First-principles data

solid Zn2(S2CNEt2)2(Et)2 (molecular solid, P21/c, 2 f.u. per primitive cell) was studied in r2SCAN+rVV10//rev-vdW-DF2 (remark: the same calculation in rev-vdW-DF2 missed its lab check on differences between like compounds; melting and decomposition are ignored), where its log₁₀[p_vap(25 °C)/Pa] equals -5.0, its log₁₀[p_vap(100 °C)/Pa] equals -0.5, its log₁₀[p_vap(150 °C)/Pa] equals 1.6, its log₁₀[p_vap(200 °C)/Pa] equals 3.2 and its sublimation temperature T_sub at a vapour pressure of 1 mmHg equals 438 K.
solid Ti(C7H9N)Br4 (C7H9N has SMILES Cc1cccc(C)n1) (molecular solid, SG C2, 2 f.u./primitive cell) was studied in r2SCAN+rVV10//rev-vdW-DF2 (remark: the same calculation in rev-vdW-DF2 missed its lab check on differences between like compounds; melting and decomposition are ignored), where its log₁₀[p_vap(25 °C)/Pa] equals -4.6, its log₁₀[p_vap(125 °C)/Pa] equals 0.5, its log₁₀[p_vap(175 °C)/Pa] equals 2.2, its log₁₀[p_vap(225 °C)/Pa] equals 3.5 and its sublimation temperature T_sub at a vapour pressure of 1 mmHg equals 446 K.
solid Ga(C9H11F6N2O)(Me)2 (C9H11F6N2O has SMILES CN(C)CCN=C(C=C([O-])C(F)(F)F)C(F)(F)F) (molecular lattice, sp. gr. P21/c, primitive-cell Z = 4, hypothetical packing borrowed from the In congener, ordered version of a disordered structure) was studied in r2SCAN+rVV10//rev-vdW-DF2 (remark: the same calculation in rev-vdW-DF2 missed its lab check on differences between like compounds; melting and decomposition are ignored), where its log₁₀[p_vap(25 °C)/Pa] equals -2.7, its log₁₀[p_vap(75 °C)/Pa] equals 0.1, its log₁₀[p_vap(125 °C)/Pa] equals 2.2 and its sublimation temperature T_sub at a vapour pressure of 1 mmHg equals 395 K.
Pt(acac)2 in the solid state (molecular solid, P-1, 1 f.u. per primitive cell) was studied in r2SCAN+rVV10//rev-vdW-DF2 (remark: the same calculation in rev-vdW-DF2 missed its lab check on differences between like compounds; melting and decomposition are ignored), where its log₁₀[p_vap(25 °C)/Pa] equals -6.7, its log₁₀[p_vap(125 °C)/Pa] equals -0.9, its log₁₀[p_vap(175 °C)/Pa] equals 1.1, its log₁₀[p_vap(225 °C)/Pa] equals 2.6 and its sublimation temperature T_sub at a vapour pressure of 1 mmHg equals 482 K.
Within PBE0-D4//rev-vdW-DF2, Ti(NO3)4 as a crystalline solid (molecular solid, P21/c, 4 f.u. per primitive cell) (remark: the same calculation in rev-vdW-DF2 missed its lab check on differences between like compounds; melting and decomposition are ignored) is found to have a log₁₀[p_vap(-50 °C)/Pa] of 0.9, a log₁₀[p_vap(0 °C)/Pa] of 3.6, a log₁₀[p_vap(25 °C)/Pa] of 4.6, a log₁₀[p_vap(50 °C)/Pa] of 5.5 and a sublimation temperature T_sub at a vapour pressure of 1 mmHg of 243 K.
Re(CO)5Br as a crystalline solid (molecular crystal in the Pnma structure, primitive cell containing 4 formula units) was studied in rev-vdW-DF2 (remark: this method missed its lab check on differences between like compounds; melting and decomposition are ignored; this method overstates metal-organics' vapor pressures, on average over tenfold; this functional's sublimation energies depend on the pseudopotentials), where its log₁₀[p_vap(0 °C)/Pa] equals 0.0, its log₁₀[p_vap(25 °C)/Pa] equals 1.3, its log₁₀[p_vap(50 °C)/Pa] equals 2.5, its log₁₀[p_vap(100 °C)/Pa] equals 4.2 and its sublimation temperature T_sub at a vapour pressure of 1 mmHg equals 315 K.
Within rev-vdW-DF2, solid Ni(C7H14NS2)2 (C7H14NS2 has SMILES CCCN(CCC)C(=S)[S-]) (molecular crystal in P-1 with Z = 2 in the primitive cell, ordered approximant of a disordered structure) (remark: this method missed its lab check on differences between like compounds; melting and decomposition are ignored; this method overstates metal-organics' vapor pressures, on average over tenfold; a very soft mode may overstate the entropy and pressure; this functional's sublimation energies depend on the pseudopotentials) is found to have a log₁₀[p_vap(25 °C)/Pa] of -11.6, a log₁₀[p_vap(200 °C)/Pa] of 0.1, a log₁₀[p_vap(250 °C)/Pa] of 2.0, a log₁₀[p_vap(300 °C)/Pa] of 3.6 and a sublimation temperature T_sub at a vapour pressure of 1 mmHg of 526 K.
solid Sn(NO3)4 (molecular crystal, space group P21/c, 4 formula units per primitive cell) was studied in PBE0-D4//rev-vdW-DF2 (remark: the same calculation in rev-vdW-DF2 missed its lab check on differences between like compounds; melting and decomposition are ignored), where its log₁₀[p_vap(-25 °C)/Pa] equals 0.4, its log₁₀[p_vap(25 °C)/Pa] equals 3.0, its log₁₀[p_vap(75 °C)/Pa] equals 4.8 and its sublimation temperature T_sub at a vapour pressure of 1 mmHg equals 279 K.
Within r2SCAN-D4//rev-vdW-DF2, solid B3N3H6 (SMILES B1NBNBN1) (molecular solid, SG P43212, 4 f.u./primitive cell) (remark: the same calculation in rev-vdW-DF2 missed its lab check on differences between like compounds; melting and decomposition are ignored) is found to have a log₁₀[p_vap(-100 °C)/Pa] of -1.2, a log₁₀[p_vap(-50 °C)/Pa] of 2.1, a log₁₀[p_vap(0 °C)/Pa] of 4.2, a log₁₀[p_vap(25 °C)/Pa] of 4.9 and a sublimation temperature T_sub at a vapour pressure of 1 mmHg of 223 K.
Within rev-vdW-DF2, GeCl4 as a crystalline solid (molecular solid, P21/c, 4 f.u. per primitive cell) (remark: this method missed its lab check on differences between like compounds; melting and decomposition are ignored; this functional's sublimation energies depend on the pseudopotentials) is found to have a log₁₀[p_vap(-100 °C)/Pa] of -1.0, a log₁₀[p_vap(-50 °C)/Pa] of 2.2, a log₁₀[p_vap(0 °C)/Pa] of 4.2, a log₁₀[p_vap(25 °C)/Pa] of 4.9 and a sublimation temperature T_sub at a vapour pressure of 1 mmHg of 221 K.
Within PBE0-D4//rev-vdW-DF2, ZnCl2 as a crystalline solid (framework structure, space group Pna21, 4 formula units per primitive cell) (remark: the same calculation in rev-vdW-DF2 missed its lab check on differences between like compounds; melting and decomposition are ignored) is found to have a log₁₀[p_vap(25 °C)/Pa] of -11.4, a log₁₀[p_vap(250 °C)/Pa] of -0.7, a log₁₀[p_vap(300 °C)/Pa] of 0.5, a log₁₀[p_vap(350 °C)/Pa] of 1.5 and a sublimation temperature T_sub at a vapour pressure of 1 mmHg of 659 K.
Within r2SCAN-D4//rev-vdW-DF2, solid Ru(C5H5)(CO)2Cl (molecular crystal, space group P21/c, 4 formula units per primitive cell) (remark: the same calculation in rev-vdW-DF2 missed its lab check on differences between like compounds; melting and decomposition are ignored; this method overstates metal-organics' vapor pressures, on average over tenfold) is found to have a log₁₀[p_vap(25 °C)/Pa] of -0.4, a log₁₀[p_vap(50 °C)/Pa] of 0.9, a log₁₀[p_vap(100 °C)/Pa] of 2.8, a log₁₀[p_vap(150 °C)/Pa] of 4.3 and a sublimation temperature T_sub at a vapour pressure of 1 mmHg of 354 K.
Within r2SCAN-D4//rev-vdW-DF2, solid Si2H6S (SMILES [SiH3]S[SiH3]) (molecular crystal, space group Pbcn, 8 formula units per primitive cell) (remark: the same calculation in rev-vdW-DF2 missed its lab check on differences between like compounds; melting and decomposition are ignored) is found to have a log₁₀[p_vap(-100 °C)/Pa] of 1.2, a log₁₀[p_vap(-50 °C)/Pa] of 4.2, a log₁₀[p_vap(0 °C)/Pa] of 6.1, a log₁₀[p_vap(25 °C)/Pa] of 6.8 and a sublimation temperature T_sub at a vapour pressure of 1 mmHg of 185 K.
Within PBE0-D4//rev-vdW-DF2, solid Al(iPr-amd)3 (molecular crystal, space group R3, 1 formula unit per primitive cell, hypothetical packing copied from the In analogue, an ordered model of a disordered crystal) (remark: the same calculation in rev-vdW-DF2 missed its lab check on differences between like compounds; melting and decomposition are ignored; this method overstates metal-organics' vapor pressures, on average over tenfold) is found to have a log₁₀[p_vap(25 °C)/Pa] of -0.6, a log₁₀[p_vap(125 °C)/Pa] of 4.2, a log₁₀[p_vap(175 °C)/Pa] of 5.8, a log₁₀[p_vap(225 °C)/Pa] of 7.0 and a sublimation temperature T_sub at a vapour pressure of 1 mmHg of 348 K.
Within PBE0-D4//rev-vdW-DF2, solid Al2(C2H6NO)2(Et)4 (C2H6NO has SMILES NCC[O-]) (molecular solid, P21/c, 2 f.u. per primitive cell) (remark: the same calculation in rev-vdW-DF2 missed its lab check on differences between like compounds; melting and decomposition are ignored; this method overstates metal-organics' vapor pressures, on average over tenfold) is found to have a log₁₀[p_vap(25 °C)/Pa] of -4.2, a log₁₀[p_vap(150 °C)/Pa] of 2.5, a log₁₀[p_vap(200 °C)/Pa] of 4.2, a log₁₀[p_vap(250 °C)/Pa] of 5.5 and a sublimation temperature T_sub at a vapour pressure of 1 mmHg of 413 K.
solid Ga(C7H13N2)(Me)2 (C7H13N2 has SMILES CN=C(C)C=C(C)[N-]C) (molecular crystal, space group Pmmn, 2 formula units per primitive cell, hypothetical packing copied from the Al analogue) was studied in r2SCAN-D4//rev-vdW-DF2 (remark: the same calculation in rev-vdW-DF2 missed its lab check on differences between like compounds; melting and decomposition are ignored; this method overstates metal-organics' vapor pressures, on average over tenfold), where its log₁₀[p_vap(25 °C)/Pa] equals -0.1, its log₁₀[p_vap(75 °C)/Pa] equals 2.2, its log₁₀[p_vap(125 °C)/Pa] equals 4.0 and its sublimation temperature T_sub at a vapour pressure of 1 mmHg equals 345 K.
solid Al2(dmae)2Cl4 (P21/c molecular solid, 2 f.u. in each primitive cell, hypothetical packing borrowed from the analogous gallium compound) was studied in rev-vdW-DF2 (remark: this method missed its lab check on differences between like compounds; melting and decomposition are ignored; this method overstates metal-organics' vapor pressures, on average over tenfold; this functional's sublimation energies depend on the pseudopotentials), where its log₁₀[p_vap(25 °C)/Pa] equals -9.6, its log₁₀[p_vap(225 °C)/Pa] equals 0.6, its log₁₀[p_vap(275 °C)/Pa] equals 1.9, its log₁₀[p_vap(325 °C)/Pa] equals 3.1 and its sublimation temperature T_sub at a vapour pressure of 1 mmHg equals 556 K.
solid W(C5H12N2S)(CO)5 (C5H12N2S has SMILES CN(C)C(=S)N(C)C) (molecular crystal, space group P21/c, 4 formula units per primitive cell) was studied in PBE0-D4//rev-vdW-DF2 (remark: the same calculation in rev-vdW-DF2 missed its lab check on differences between like compounds; melting and decomposition are ignored; this method overstates metal-organics' vapor pressures, on average over tenfold), where its log₁₀[p_vap(25 °C)/Pa] equals -2.6, its log₁₀[p_vap(100 °C)/Pa] equals 1.6, its log₁₀[p_vap(150 °C)/Pa] equals 3.6, its log₁₀[p_vap(200 °C)/Pa] equals 5.1 and its sublimation temperature T_sub at a vapour pressure of 1 mmHg equals 385 K.
solid Pb(Me)4 (molecular crystal, space group Pa-3, 8 formula units per primitive cell) was studied in rev-vdW-DF2 (remark: this method missed its lab check on differences between like compounds; melting and decomposition are ignored; this method overstates metal-organics' vapor pressures, on average over tenfold; the crystal has an imaginary mode; this functional's sublimation energies depend on the pseudopotentials), where its log₁₀[p_vap(-125 °C)/Pa] equals -3.1, its log₁₀[p_vap(-75 °C)/Pa] equals 1.4, its log₁₀[p_vap(-25 °C)/Pa] equals 4.0, its log₁₀[p_vap(25 °C)/Pa] equals 5.8 and its sublimation temperature T_sub at a vapour pressure of 1 mmHg equals 210 K.
Within rev-vdW-DF2, solid Zr(C5H4SiMe3)(C7H7) (C5H4SiMe3 has SMILES C[Si](C)(C)c1cc[cH-]c1, C7H7 has SMILES C1=CC=C[CH-]C=C1) (molecular solid, P21/c, 4 f.u. per primitive cell) (remark: this method missed its lab check on differences between like compounds; melting and decomposition are ignored; this method overstates metal-organics' vapor pressures, on average over tenfold; this functional's sublimation energies depend on the pseudopotentials) is found to have a log₁₀[p_vap(25 °C)/Pa] of -2.9, a log₁₀[p_vap(75 °C)/Pa] of -0.1, a log₁₀[p_vap(125 °C)/Pa] of 2.0, a log₁₀[p_vap(175 °C)/Pa] of 3.6 and a sublimation temperature T_sub at a vapour pressure of 1 mmHg of 401 K.
solid C2H10BN (SMILES [BH3-][NH+](C)C) (molecular crystal, space group P21/c, 4 formula units per primitive cell) was studied in rev-vdW-DF2 (remark: this method missed its lab check on differences between like compounds; melting and decomposition are ignored; this functional's sublimation energies depend on the pseudopotentials), where its log₁₀[p_vap(25 °C)/Pa] equals 0.2, its log₁₀[p_vap(75 °C)/Pa] equals 2.2, its log₁₀[p_vap(125 °C)/Pa] equals 3.6 and its sublimation temperature T_sub at a vapour pressure of 1 mmHg equals 346 K.
Within r2SCAN+rVV10//rev-vdW-DF2, solid Fe(C6H5O)(C5H5) (C6H5O has SMILES [O-]C=C1C=CC=C1) (molecular solid, SG P212121, 4 f.u./primitive cell) (remark: the same calculation in rev-vdW-DF2 missed its lab check on differences between like compounds; melting and decomposition are ignored) is found to have a log₁₀[p_vap(25 °C)/Pa] of -1.6, a log₁₀[p_vap(75 °C)/Pa] of 0.9, a log₁₀[p_vap(125 °C)/Pa] of 2.7 and a sublimation temperature T_sub at a vapour pressure of 1 mmHg of 381 K.
Within r2SCAN-D4//rev-vdW-DF2, solid Ru(tfac)2(CO)2 (molecular crystal in P-1 with Z = 2 in the primitive cell, ordered approximant of a disordered structure) (remark: the same calculation in rev-vdW-DF2 missed its lab check on differences between like compounds; melting and decomposition are ignored; this method overstates metal-organics' vapor pressures, on average over tenfold) is found to have a log₁₀[p_vap(0 °C)/Pa] of -1.1, a log₁₀[p_vap(25 °C)/Pa] of 0.5, a log₁₀[p_vap(50 °C)/Pa] of 1.8, a log₁₀[p_vap(100 °C)/Pa] of 3.9 and a sublimation temperature T_sub at a vapour pressure of 1 mmHg of 330 K.
NbOCl3 as a crystalline solid (chain structure, P-421m, Z = 4 (primitive cell)) was studied in r2SCAN-D4//rev-vdW-DF2 (remark: the same calculation in rev-vdW-DF2 missed its lab check on differences between like compounds; melting and decomposition are ignored; the crystal's vibrations may need more k-points), where its log₁₀[p_vap(25 °C)/Pa] equals -3.9, its log₁₀[p_vap(125 °C)/Pa] equals 0.9, its log₁₀[p_vap(175 °C)/Pa] equals 2.5, its log₁₀[p_vap(225 °C)/Pa] equals 3.8 and its sublimation temperature T_sub at a vapour pressure of 1 mmHg equals 434 K.